Calculated properties

MoSTe, sheet / PBE+D3(BJ) / a-axis length: 3.321 Å / average nearest-neighbor distance ⟨d_NN⟩: 2.517 Å / thickness excluding van der Waals radii: 3.389 Å
HfSTe, sheet, two monolayers in the same orientation, sulfur above tellurium / PBE+D3(BJ) / a-axis length: 3.666 Å / average nearest-neighbor distance ⟨d_NN⟩: 2.665 Å / thickness excluding van der Waals radii: 10.51 Å / interlayer separation d (center to center): 7.104 Å
Zn2PI, sheet, two monolayers stacked with a 180° twist, iodine above phosphorus / PBE+D3(BJ) / a-axis length: 4.033 Å / average nearest-neighbor distance ⟨d_NN⟩: 2.406 Å / thickness excluding van der Waals radii: 11.38 Å / interlayer separation d (center to center): 7.566 Å
CoPtNi (space group P3m1) / PBEsol / a-axis length: 2.617 Å / unit cell dimension c: 6.210 Å / density ρ: 14.09 g/cm3 / average nearest-neighbor distance ⟨d_NN⟩: 2.481 Å / average nearest-neighbor distance around Pt (CN = 12): 2.629 Å
InTe, sheet, 2L, parallel orientation, Te eclipsing Te / PBE+D3(BJ) / a-axis length: 4.302 Å / average nearest-neighbor distance ⟨d_NN⟩: 2.822 Å / thickness excluding van der Waals radii: 15.26 Å / interlayer separation d (center to center): 9.645 Å
PtTe2, sheet, two layers, parallel, Te over Te / PBE+D3(BJ) / a-axis length: 3.975 Å / average nearest-neighbor distance ⟨d_NN⟩: 2.690 Å / thickness excluding van der Waals radii: 9.395 Å / interlayer separation d (center to center): 6.585 Å
GeSb2S4, sheet, 2L, parallel orientation, S eclipsing S / rev-vdW-DF2 / a-axis length: 3.844 Å / average nearest-neighbor distance ⟨d_NN⟩: 2.656 Å / thickness excluding van der Waals radii: 23.60 Å / interlayer separation d (center to center): 13.56 Å
CdSc2Se4, sheet / PBE+D3(BJ) / a-axis length: 4.150 Å / average nearest-neighbor distance ⟨d_NN⟩: 2.555 Å / thickness excluding van der Waals radii: 9.913 Å
Bi2Te2S, sheet, two layers, turned 180°, Te over S / r²SCAN+D3(BJ) / a-axis length: 4.245 Å / average nearest-neighbor distance ⟨d_NN⟩: 3.015 Å / thickness excluding van der Waals radii: 17.30 Å / interlayer separation d (center to center): 10.26 Å
PbBr2, sheet, 2L, θ = 0°, Br aligned over a deeper Br atom / rev-vdW-DF2 / a-axis length: 4.398 Å / average nearest-neighbor distance ⟨d_NN⟩: 3.058 Å / thickness excluding van der Waals radii: 9.741 Å / interlayer separation d (center to center): 6.335 Å
MoTe2, sheet, bilayer, 0° twist, Te at the hollow site / rev-vdW-DF2 / a-axis length: 3.549 Å / average nearest-neighbor distance ⟨d_NN⟩: 2.737 Å / thickness excluding van der Waals radii: 10.71 Å / interlayer separation d (center to center): 7.083 Å
Li2InSb (space group No. 123) / PBEsol / a-axis length: 3.364 Å / unit cell dimension c: 6.996 Å / density ρ: 5.254 g/cm3 / average nearest-neighbor distance ⟨d_NN⟩: 2.940 Å / average nearest-neighbor distance around Sb (CN = 8): 2.928 Å
WS2, sheet, bilayer, 0° twist, S at the hollow site / r²SCAN+rVV10 / a-axis length: 3.174 Å / average nearest-neighbor distance ⟨d_NN⟩: 2.408 Å / thickness excluding van der Waals radii: 9.403 Å / interlayer separation d (center to center): 6.277 Å
GeSb2Te4, sheet, 2L, θ = 0°, Te aligned over a deeper Te atom / rev-vdW-DF2 / a-axis length: 4.256 Å / average nearest-neighbor distance ⟨d_NN⟩: 2.985 Å / thickness excluding van der Waals radii: 24.96 Å / interlayer separation d (center to center): 13.89 Å
cubic LaAlO3 / PBE / a-axis length: 3.812 Å / density ρ: 6.409 g/cm3 / average nearest-neighbor distance ⟨d_NN⟩: 2.064 Å / average nearest-neighbor distance around Al (CN = 6): 1.906 Å [measured: a = 3.79 Å (perovskite, cubic perovskite cell); LaAlO3 (rhombohedral perovskite, R-3c): density = 6.51 g/cm³]
Ag2CuSn (space group No. 6) / PBEsol / a-axis length: 5.030 Å / b: 4.615 Å / unit cell dimension c: 5.792 Å / density ρ: 9.830 g/cm3 / average nearest-neighbor distance ⟨d_NN⟩: 2.795 Å / angle β between the conventional lattice vectors a and c: 90.19 deg
Bi2Te2Se, sheet, two layers, parallel, Te over Te / PBE+D3(BJ) / a-axis length: 4.258 Å / average nearest-neighbor distance ⟨d_NN⟩: 3.047 Å / thickness excluding van der Waals radii: 18.29 Å / interlayer separation d (center to center): 11.02 Å
WMoSe2Te2 (space group No. 156) / rev-vdW-DF2 / a-axis length: 3.418 Å / unit cell dimension c: 13.53 Å / density ρ: 8.405 g/cm3 / average nearest-neighbor distance ⟨d_NN⟩: 2.613 Å / average nearest-neighbor distance around Se (CN = 3): 2.557 Å
CdCl2, sheet, 2L, θ = 180°, Cl atop Cl / PBE+D3(BJ) / a-axis length: 3.841 Å / average nearest-neighbor distance ⟨d_NN⟩: 2.657 Å / thickness excluding van der Waals radii: 9.475 Å / interlayer separation d (center to center): 6.547 Å
Ag5CuSn2 (space group No. 25) / PBE / a-axis length: 4.784 Å / b: 5.939 Å / unit cell dimension c: 5.259 Å / density ρ: 9.338 g/cm3 / average nearest-neighbor distance ⟨d_NN⟩: 2.922 Å / average nearest-neighbor distance around Sn (CN = 12): 2.988 Å
TaS2, sheet, 2L, θ = 180°, S-over-hollow registry / PBE+D3(BJ) / a-axis length: 3.306 Å / average nearest-neighbor distance ⟨d_NN⟩: 2.468 Å / thickness excluding van der Waals radii: 9.019 Å / interlayer separation d (center to center): 5.880 Å
TiSe2, sheet, two monolayers in the same orientation, selenium above titanium / r²SCAN+D3(BJ) / a-axis length: 3.536 Å / average nearest-neighbor distance ⟨d_NN⟩: 2.548 Å / thickness excluding van der Waals radii: 9.322 Å / interlayer separation d (center to center): 6.268 Å
Si-I / PBEsol / a-axis length: 5.432 Å / density ρ: 2.328 g/cm3 / average nearest-neighbor distance ⟨d_NN⟩: 2.352 Å / average nearest-neighbor distance around Si (CN = 4): 2.352 Å [measured: a = 5.43 Å (face-centred cubic), density = 2.33 g/cm³ (diamond type)]
Au2AgIn (space group No. 25) / PBEsol / a-axis length: 3.377 Å / b: 4.566 Å / unit cell dimension c: 4.688 Å / density ρ: 14.16 g/cm3 / average nearest-neighbor distance ⟨d_NN⟩: 2.873 Å / average nearest-neighbor distance around Au (CN = 12): 2.978 Å